DFT results

GGA-PBEsol predicts that Ag1 Cu5 Pt2 [Cmmm] ((010)-plane biaxial strain: +1.5%) has a V/N of 13.1 Å3/atom.
SevenNet-l3i5 (machine-learned potential) gives ordered AlP$_{0.6}$As$_{0.4}$ [R3m] a heat of formation of -0.59 eV/atom.